First-principles data

Compound  Space group  System  Theory  Remark  Result
Zn₂CdO₃  Cc  holes in the valence band  r2SCAN with spin–orbit coupling  The undoped crystal's own electrons and holes change the coefficient by 10 μV/K or more up to 10¹⁸ per cm³ at 600 K and up to 10¹⁹ at 900 K, and the second set's often at heavier doping and lower temperature too. Those values, of which some even have their sign reversed, hang on the gap, and on giving electrons and holes the same relaxation time. r2SCAN usually makes a gap too narrow. HSE06 gives these bands a gap of 1.72 eV  Seebeck coefficient (1e+18 cm⁻³ doping, 600 K) 422 μV/K; Seebeck coefficient (1e+19 cm⁻³ doping, 600 K) 558 μV/K; Seebeck coefficient (1e+20 cm⁻³ doping, 600 K) 366 μV/K; Seebeck coefficient (1e+21 cm⁻³ doping, 600 K) 180 μV/K
paraelectric NbLiO₃  -  holes in the valence band  HSE06 with spin–orbit coupling  -  Seebeck coefficient (1e+18 cm⁻³ doping, 600 K) 835 μV/K; Seebeck coefficient (1e+19 cm⁻³ doping, 600 K) 637 μV/K; Seebeck coefficient (1e+20 cm⁻³ doping, 600 K) 439 μV/K; Seebeck coefficient (1e+21 cm⁻³ doping, 600 K) 248 μV/K
Mg2HgZnSe4  I-42m  electrons  HSE06 with spin–orbit coupling  -  Seebeck coefficient (1e+18 cm⁻³ doping, 600 K) -351 μV/K; Seebeck coefficient (1e+19 cm⁻³ doping, 600 K) -168 μV/K; Seebeck coefficient (1e+20 cm⁻³ doping, 600 K) -52 μV/K
TlC3H2Se  P-1  holes  r2SCAN with spin–orbit coupling  -  Seebeck coefficient (1e+18 cm⁻³ doping, 600 K) 668 μV/K; Seebeck coefficient (1e+19 cm⁻³ doping, 600 K) 470 μV/K; Seebeck coefficient (1e+20 cm⁻³ doping, 600 K) 275 μV/K; Seebeck coefficient (1e+21 cm⁻³ doping, 600 K) 95 μV/K
Ge₂Sb₂Te₅  Cm  conduction-band electrons  HSE06 with spin–orbit coupling  -  Seebeck coefficient (1e+18 cm⁻³ doping, 600 K) -37 μV/K; Seebeck coefficient (1e+19 cm⁻³ doping, 600 K) -45 μV/K; Seebeck coefficient (1e+20 cm⁻³ doping, 600 K) -88 μV/K; Seebeck coefficient (1e+21 cm⁻³ doping, 600 K) -36 μV/K
coccinite (HgI₂)  -  conduction-band electrons  r2SCAN with spin–orbit coupling  -  Seebeck coefficient (1e+18 cm⁻³ doping, 600 K) -388 μV/K; Seebeck coefficient (1e+19 cm⁻³ doping, 600 K) -201 μV/K; Seebeck coefficient (1e+20 cm⁻³ doping, 600 K) -73 μV/K
AsTeSe₃  P2₁/m  holes in the valence band  r2SCAN with spin–orbit coupling  The undoped crystal's own electrons and holes change the coefficient by 10 μV/K or more up to 10²¹ per cm³ at 300 K, up to 10²¹ at 600 K and up to 10²¹ at 900 K, and the second set's often at heavier doping and lower temperature too. Those values, of which some even have their sign reversed, hang on the overlap, and on giving electrons and holes the same relaxation time. r2SCAN can close a real gap. HSE06 gives these bands no gap  Seebeck coefficient (1e+18 cm⁻³ doping, 600 K) 1 μV/K; Seebeck coefficient (1e+19 cm⁻³ doping, 600 K) 1 μV/K; Seebeck coefficient (1e+20 cm⁻³ doping, 600 K) 1 μV/K; Seebeck coefficient (1e+21 cm⁻³ doping, 600 K) -1 μV/K
CdHgTe₂  Cm  holes in the valence band  HSE06 with spin–orbit coupling  -  Seebeck coefficient (1e+18 cm⁻³ doping, 600 K) 487 μV/K; Seebeck coefficient (1e+19 cm⁻³ doping, 600 K) 346 μV/K; Seebeck coefficient (1e+20 cm⁻³ doping, 600 K) 169 μV/K; Seebeck coefficient (1e+21 cm⁻³ doping, 600 K) 52 μV/K
BaVO₆P  P2₁/c  conduction-band electrons  r2SCAN with spin–orbit coupling  The electrons are so heavy that they may hop rather than move in bands, which the calculation assumes  Seebeck coefficient (1e+18 cm⁻³ doping, 600 K) -765 μV/K; Seebeck coefficient (1e+19 cm⁻³ doping, 600 K) -567 μV/K; Seebeck coefficient (1e+20 cm⁻³ doping, 600 K) -368 μV/K; Seebeck coefficient (1e+21 cm⁻³ doping, 600 K) -164 μV/K
ThCl₄  I4₁/a  conduction-band electrons  HSE06 with spin–orbit coupling  The electrons are so heavy that they may hop rather than move in bands, which the calculation assumes  Seebeck coefficient (1e+18 cm⁻³ doping, 600 K) -852 μV/K; Seebeck coefficient (1e+19 cm⁻³ doping, 600 K) -653 μV/K; Seebeck coefficient (1e+20 cm⁻³ doping, 600 K) -455 μV/K; Seebeck coefficient (1e+21 cm⁻³ doping, 600 K) -256 μV/K
BeCdSe₂  Pna2₁  holes in the valence band  HSE06 with spin–orbit coupling  -  Seebeck coefficient (1e+18 cm⁻³ doping, 600 K) 586 μV/K; Seebeck coefficient (1e+19 cm⁻³ doping, 600 K) 390 μV/K; Seebeck coefficient (1e+20 cm⁻³ doping, 600 K) 209 μV/K; Seebeck coefficient (1e+21 cm⁻³ doping, 600 K) 71 μV/K
LiP5  Pna21  holes  HSE06 with spin–orbit coupling  -  Seebeck coefficient (1e+18 cm⁻³ doping, 600 K) 650 μV/K; Seebeck coefficient (1e+19 cm⁻³ doping, 600 K) 452 μV/K; Seebeck coefficient (1e+20 cm⁻³ doping, 600 K) 258 μV/K; Seebeck coefficient (1e+21 cm⁻³ doping, 600 K) 95 μV/K
CuYBaTeSe₂  Cmcm  holes in the valence band  HSE06 with spin–orbit coupling  -  Seebeck coefficient (1e+18 cm⁻³ doping, 600 K) 521 μV/K; Seebeck coefficient (1e+19 cm⁻³ doping, 600 K) 326 μV/K; Seebeck coefficient (1e+20 cm⁻³ doping, 600 K) 155 μV/K; Seebeck coefficient (1e+21 cm⁻³ doping, 600 K) 52 μV/K
SrSeO₃  Pnma  holes in the valence band  r2SCAN with spin–orbit coupling  -  Seebeck coefficient (1e+18 cm⁻³ doping, 600 K) 790 μV/K; Seebeck coefficient (1e+19 cm⁻³ doping, 600 K) 592 μV/K; Seebeck coefficient (1e+20 cm⁻³ doping, 600 K) 393 μV/K; Seebeck coefficient (1e+21 cm⁻³ doping, 600 K) 196 μV/K
calcite CaCO₃  R3̄c  conduction-band electrons  r2SCAN with spin–orbit coupling  -  Seebeck coefficient (1e+18 cm⁻³ doping, 600 K) -794 μV/K; Seebeck coefficient (1e+19 cm⁻³ doping, 600 K) -596 μV/K; Seebeck coefficient (1e+20 cm⁻³ doping, 600 K) -399 μV/K; Seebeck coefficient (1e+21 cm⁻³ doping, 600 K) -212 μV/K
KH3PO3F  P21/c  holes  r2SCAN with spin–orbit coupling  The holes are so heavy that they may hop rather than move in bands, which the calculation assumes  Seebeck coefficient (1e+18 cm⁻³ doping, 600 K) 771 μV/K; Seebeck coefficient (1e+19 cm⁻³ doping, 600 K) 573 μV/K; Seebeck coefficient (1e+20 cm⁻³ doping, 600 K) 374 μV/K; Seebeck coefficient (1e+21 cm⁻³ doping, 600 K) 168 μV/K